DFT results

[r²SCAN+rVV10 shifted to the HSE06 gap] monoclinic C₅H₅AgO₄ (C2/c): direct optical absorption onset E_onset at 1 μm⁻¹ = 4.92 eV, computed energy difference ΔE (absorption onset minus band gap) = 0.53 eV, direct optical absorption onset E_onset at 10 μm⁻¹ = 5.00 eV, direct-transition absorption coefficient α(589 nm) = 0.00 per μm, ideal solar conversion efficiency of a 0.5 micron thick PV cell without phonon-assisted absorption = 0.0 %
[r²SCAN+rVV10 shifted to the HSE06 gap] monoclinic K₃Pm₂Se₆Tb (C2/m) (remark: 4f levels left out): direct optical absorption onset E_onset at 1 μm⁻¹ = 3.32 eV, computed energy difference ΔE (absorption onset minus band gap) = 0.68 eV, direct optical absorption onset E_onset at 10 μm⁻¹ = 3.45 eV, direct-transition absorption coefficient α(589 nm) = 0.00 per μm, ideal solar conversion efficiency of a 0.5 micron thick PV cell without phonon-assisted absorption = 1.7 %
[r²SCAN shifted to the HSE06 gap] monoclinic N₄Sr₃W (C2/c): direct optical absorption onset E_onset at 1 μm⁻¹ = 3.29 eV, computed energy difference ΔE (absorption onset minus band gap) = 0.24 eV, direct optical absorption onset E_onset at 10 μm⁻¹ = 3.94 eV, direct-transition absorption coefficient α(589 nm) = 0.00 per μm, ideal solar conversion efficiency of a 0.5 micron thick PV cell without phonon-assisted absorption = 2.3 %
[r²SCAN shifted to the HSE06 gap] CaSnTeO6 (P-31c): direct optical absorption onset E_onset at 1 μm⁻¹ = 5.03 eV, computed energy difference ΔE (absorption onset minus band gap) = 0.41 eV, direct optical absorption onset E_onset at 10 μm⁻¹ = 5.75 eV, direct-transition absorption coefficient α(589 nm) = 0.00 per μm, ideal solar conversion efficiency of a 0.5 micron thick PV cell without phonon-assisted absorption = 0.0 %
[r²SCAN shifted to the HSE06 gap] orthorhombic LiMoO₆P (Pbcn): direct optical absorption onset E_onset at 1 μm⁻¹ = 4.32 eV, computed energy difference ΔE (absorption onset minus band gap) = 0.28 eV, direct optical absorption onset E_onset at 10 μm⁻¹ = 4.88 eV, direct-transition absorption coefficient α(589 nm) = 0.00 per μm, ideal solar conversion efficiency of a 0.5 micron thick PV cell without phonon-assisted absorption = 0.0 %
[r²SCAN shifted to the HSE06 gap with spin–orbit coupling] orthorhombic Bi₂O₅Si (Pnma): direct optical absorption onset E_onset at 1 μm⁻¹ = 4.00 eV, computed energy difference ΔE (absorption onset minus band gap) = 0.55 eV, direct optical absorption onset E_onset at 10 μm⁻¹ = 4.20 eV, direct-transition absorption coefficient α(589 nm) = 0.00 per μm, ideal solar conversion efficiency of a 0.5 micron thick PV cell without phonon-assisted absorption = 0.0 %
[r²SCAN shifted to the HSE06 gap] monoclinic Cd₂Cs₂O₄Sr (C2/m): direct optical absorption onset E_onset at 1 μm⁻¹ = 2.97 eV, computed energy difference ΔE (absorption onset minus band gap) = 0.15 eV, direct optical absorption onset E_onset at 10 μm⁻¹ = 3.99 eV, direct-transition absorption coefficient α(589 nm) = 0.00 per μm, ideal solar conversion efficiency of a 0.5 micron thick PV cell without phonon-assisted absorption = 5.0 %
[r²SCAN shifted to the HSE06 gap] rhombohedral F₆RaTi (R3̄m): direct optical absorption onset E_onset at 1 μm⁻¹ = 6.98 eV, computed energy difference ΔE (absorption onset minus band gap) = 0.19 eV, direct optical absorption onset E_onset at 10 μm⁻¹ = 7.22 eV, direct-transition absorption coefficient α(589 nm) = 0.00 per μm, ideal solar conversion efficiency of a 0.5 micron thick PV cell without phonon-assisted absorption = 0.0 %
[r²SCAN+rVV10 shifted to the HSE06 gap] monoclinic C₆H₈CdClO₃P (C2/c): direct optical absorption onset E_onset at 1 μm⁻¹ = 4.86 eV, computed energy difference ΔE (absorption onset minus band gap) = 0.18 eV, direct optical absorption onset E_onset at 10 μm⁻¹ = 4.99 eV, direct-transition absorption coefficient α(589 nm) = 0.00 per μm, ideal solar conversion efficiency of a 0.5 micron thick PV cell without phonon-assisted absorption = 0.0 %
[r²SCAN+rVV10 shifted to the HSE06 gap] BaIn2SnBr6 (R3): direct optical absorption onset E_onset at 1 μm⁻¹ = 3.03 eV, computed energy difference ΔE (absorption onset minus band gap) = 0.06 eV, direct optical absorption onset E_onset at 10 μm⁻¹ = 3.51 eV, direct-transition absorption coefficient α(589 nm) = 0.00 per μm, ideal solar conversion efficiency of a 0.5 micron thick PV cell without phonon-assisted absorption = 4.2 %
[r²SCAN shifted to the HSE06 gap] Ba2AcSbO6 (C2/m): direct optical absorption onset E_onset at 1 μm⁻¹ = 5.98 eV, computed energy difference ΔE (absorption onset minus band gap) = 0.63 eV, direct optical absorption onset E_onset at 10 μm⁻¹ = 6.29 eV, direct-transition absorption coefficient α(589 nm) = 0.00 per μm, ideal solar conversion efficiency of a 0.5 micron thick PV cell without phonon-assisted absorption = 0.0 %
[r²SCAN+rVV10 shifted to the HSE06 gap] monoclinic Al₂Se₃ (Cc): direct optical absorption onset E_onset at 1 μm⁻¹ = 3.36 eV, computed energy difference ΔE (absorption onset minus band gap) = 0.39 eV, direct optical absorption onset E_onset at 10 μm⁻¹ = 3.92 eV, direct-transition absorption coefficient α(589 nm) = 0.00 per μm, ideal solar conversion efficiency of a 0.5 micron thick PV cell without phonon-assisted absorption = 2.0 %
[r²SCAN shifted to the HSE06 gap] ZnSnO3 (Pnma): direct optical absorption onset E_onset at 1 μm⁻¹ = 3.44 eV, computed energy difference ΔE (absorption onset minus band gap) = 0.35 eV, direct optical absorption onset E_onset at 10 μm⁻¹ = 4.24 eV, direct-transition absorption coefficient α(589 nm) = 0.00 per μm, ideal solar conversion efficiency of a 0.5 micron thick PV cell without phonon-assisted absorption = 1.6 %
[r²SCAN+rVV10 shifted to the HSE06 gap] triclinic C₂₂H₂₄Er₂O₁₆ (P1̄) (remark: 4f levels left out): direct optical absorption onset E_onset at 1 μm⁻¹ = 4.59 eV, computed energy difference ΔE (absorption onset minus band gap) = 0.07 eV, direct optical absorption onset E_onset at 10 μm⁻¹ = 4.59 eV, direct-transition absorption coefficient α(589 nm) = 0.00 per μm, ideal solar conversion efficiency of a 0.5 micron thick PV cell without phonon-assisted absorption = 0.0 %
[r²SCAN shifted to the HSE06 gap] monoclinic C₄N₄PtTl₂ (P2₁/c): direct optical absorption onset E_onset at 1 μm⁻¹ = 3.50 eV, computed energy difference ΔE (absorption onset minus band gap) = 0.13 eV, direct optical absorption onset E_onset at 10 μm⁻¹ = 3.55 eV, direct-transition absorption coefficient α(589 nm) = 0.00 per μm, ideal solar conversion efficiency of a 0.5 micron thick PV cell without phonon-assisted absorption = 1.2 %
[r²SCAN shifted to the HSE06 gap] rhombohedral Li₈O₆Pd (R3̄): direct optical absorption onset E_onset at 1 μm⁻¹ = 3.62 eV, computed energy difference ΔE (absorption onset minus band gap) = 0.10 eV, direct optical absorption onset E_onset at 10 μm⁻¹ = 3.86 eV, direct-transition absorption coefficient α(589 nm) = 0.00 per μm, ideal solar conversion efficiency of a 0.5 micron thick PV cell without phonon-assisted absorption = 0.9 %
[r²SCAN+U shifted to the HSE06 gap] rhombohedral F₆NiZr (R3̄): direct optical absorption onset E_onset at 1 μm⁻¹ = 6.60 eV, computed energy difference ΔE (absorption onset minus band gap) = 0.11 eV, direct optical absorption onset E_onset at 10 μm⁻¹ = 7.04 eV, direct-transition absorption coefficient α(589 nm) = 0.00 per μm, ideal solar conversion efficiency of a 0.5 micron thick PV cell without phonon-assisted absorption = 0.0 %
[r²SCAN+rVV10 shifted to the HSE06 gap] GeO (Pca21): direct optical absorption onset E_onset at 1 μm⁻¹ = 2.88 eV, computed energy difference ΔE (absorption onset minus band gap) = 0.17 eV, direct optical absorption onset E_onset at 10 μm⁻¹ = 4.23 eV, direct-transition absorption coefficient α(589 nm) = 0.00 per μm, ideal solar conversion efficiency of a 0.5 micron thick PV cell without phonon-assisted absorption = 5.2 %
[r²SCAN+rVV10 shifted to the HSE06 gap] orthorhombic Cs₂HgS₂ (Pbam): direct optical absorption onset E_onset at 1 μm⁻¹ = 3.66 eV, computed energy difference ΔE (absorption onset minus band gap) = 0.37 eV, direct optical absorption onset E_onset at 10 μm⁻¹ = 3.91 eV, direct-transition absorption coefficient α(589 nm) = 0.00 per μm, ideal solar conversion efficiency of a 0.5 micron thick PV cell without phonon-assisted absorption = 0.8 %
[r²SCAN+U shifted to the HSE06 gap] orthorhombic F₈Li₅Ni (Cmmm): direct optical absorption onset E_onset at 1 μm⁻¹ = 4.48 eV, computed energy difference ΔE (absorption onset minus band gap) = 1.18 eV, direct optical absorption onset E_onset at 10 μm⁻¹ = 5.25 eV, direct-transition absorption coefficient α(589 nm) = 0.00 per μm, ideal solar conversion efficiency of a 0.5 micron thick PV cell without phonon-assisted absorption = 0.0 %
[r²SCAN+U shifted to the HSE06 gap] Rb2MnZr3O8 (R3m): direct optical absorption onset E_onset at 1 μm⁻¹ = 4.47 eV, computed energy difference ΔE (absorption onset minus band gap) = 0.33 eV, direct optical absorption onset E_onset at 10 μm⁻¹ = 5.65 eV, direct-transition absorption coefficient α(589 nm) = 0.00 per μm, ideal solar conversion efficiency of a 0.5 micron thick PV cell without phonon-assisted absorption = 0.0 %
[r²SCAN shifted to the HSE06 gap] monoclinic K₂C₂O₄·H₂O (C2/c): direct optical absorption onset E_onset at 1 μm⁻¹ = 5.48 eV, computed energy difference ΔE (absorption onset minus band gap) = 0.14 eV, direct optical absorption onset E_onset at 10 μm⁻¹ = 6.80 eV, direct-transition absorption coefficient α(589 nm) = 0.00 per μm, ideal solar conversion efficiency of a 0.5 micron thick PV cell without phonon-assisted absorption = 0.0 %
[r²SCAN+U shifted to the HSE06 gap] KMnP3O9 (R3): direct optical absorption onset E_onset at 1 μm⁻¹ = 6.45 eV, computed energy difference ΔE (absorption onset minus band gap) = 1.15 eV, direct optical absorption onset E_onset at 10 μm⁻¹ = 8.47 eV, direct-transition absorption coefficient α(589 nm) = 0.00 per μm, ideal solar conversion efficiency of a 0.5 micron thick PV cell without phonon-assisted absorption = 0.0 %
[r²SCAN shifted to the HSE06 gap] triclinic Al₂MgO₁₆Si₆ (P1): direct optical absorption onset E_onset at 1 μm⁻¹ = 7.63 eV, computed energy difference ΔE (absorption onset minus band gap) = 0.96 eV, direct optical absorption onset E_onset at 10 μm⁻¹ = 8.81 eV, direct-transition absorption coefficient α(589 nm) = 0.00 per μm, ideal solar conversion efficiency of a 0.5 micron thick PV cell without phonon-assisted absorption = 0.0 %
[r²SCAN+rVV10 shifted to the HSE06 gap] RbPb2Br5 (I4/mcm): direct optical absorption onset E_onset at 1 μm⁻¹ = 4.12 eV, computed energy difference ΔE (absorption onset minus band gap) = 0.30 eV, direct optical absorption onset E_onset at 10 μm⁻¹ = 4.30 eV, direct-transition absorption coefficient α(589 nm) = 0.00 per μm, ideal solar conversion efficiency of a 0.5 micron thick PV cell without phonon-assisted absorption = 0.0 %
[r²SCAN+rVV10 shifted to the HSE06 gap] trigonal F₁₈InSb₃ (P3̄c1): direct optical absorption onset E_onset at 1 μm⁻¹ = 6.33 eV, computed energy difference ΔE (absorption onset minus band gap) = 0.18 eV, direct optical absorption onset E_onset at 10 μm⁻¹ = 7.03 eV, direct-transition absorption coefficient α(589 nm) = 0.00 per μm, ideal solar conversion efficiency of a 0.5 micron thick PV cell without phonon-assisted absorption = 0.0 %
[r²SCAN shifted to the HSE06 gap] monoclinic Rb₂S₂O₃·H₂O (C2/m): direct optical absorption onset E_onset at 1 μm⁻¹ = 5.04 eV, computed energy difference ΔE (absorption onset minus band gap) = 0.23 eV, direct optical absorption onset E_onset at 10 μm⁻¹ = 5.67 eV, direct-transition absorption coefficient α(589 nm) = 0.00 per μm, ideal solar conversion efficiency of a 0.5 micron thick PV cell without phonon-assisted absorption = 0.0 %
[r²SCAN+U shifted to the HSE06 gap] NaFe(SO4)F·2H2O (P21/m): direct optical absorption onset E_onset at 1 μm⁻¹ = 6.15 eV, computed energy difference ΔE (absorption onset minus band gap) = 1.85 eV, direct optical absorption onset E_onset at 10 μm⁻¹ = 6.94 eV, direct-transition absorption coefficient α(589 nm) = 0.00 per μm, ideal solar conversion efficiency of a 0.5 micron thick PV cell without phonon-assisted absorption = 0.0 %
[r²SCAN shifted to the HSE06 gap] triclinic Al₂SSe₃Zn (P1): direct optical absorption onset E_onset at 1 μm⁻¹ = 3.54 eV, computed energy difference ΔE (absorption onset minus band gap) = 0.10 eV, direct optical absorption onset E_onset at 10 μm⁻¹ = 4.37 eV, direct-transition absorption coefficient α(589 nm) = 0.00 per μm, ideal solar conversion efficiency of a 0.5 micron thick PV cell without phonon-assisted absorption = 1.1 %
[r²SCAN+rVV10 shifted to the HSE06 gap] monoclinic CH₆MnN₁₀ (P2₁/c): direct optical absorption onset E_onset at 1 μm⁻¹ = 4.15 eV, computed energy difference ΔE (absorption onset minus band gap) = 0.10 eV, direct optical absorption onset E_onset at 10 μm⁻¹ = 4.29 eV, direct-transition absorption coefficient α(589 nm) = 0.00 per μm, ideal solar conversion efficiency of a 0.5 micron thick PV cell without phonon-assisted absorption = 0.0 %
[r²SCAN+rVV10 shifted to the HSE06 gap] rhombohedral Br₆In₂PrRb (R3) (remark: 4f levels left out): direct optical absorption onset E_onset at 1 μm⁻¹ = 4.03 eV, computed energy difference ΔE (absorption onset minus band gap) = 0.20 eV, direct optical absorption onset E_onset at 10 μm⁻¹ = 4.03 eV, direct-transition absorption coefficient α(589 nm) = 0.00 per μm, ideal solar conversion efficiency of a 0.5 micron thick PV cell without phonon-assisted absorption = 0.0 %
[r²SCAN shifted to the HSE06 gap] tetragonal B₄CsH₁₆Y (I4₁/a): direct optical absorption onset E_onset at 1 μm⁻¹ = 7.42 eV, computed energy difference ΔE (absorption onset minus band gap) = 0.02 eV, direct optical absorption onset E_onset at 10 μm⁻¹ = 7.53 eV, direct-transition absorption coefficient α(589 nm) = 0.00 per μm, ideal solar conversion efficiency of a 0.5 micron thick PV cell without phonon-assisted absorption = 0.0 %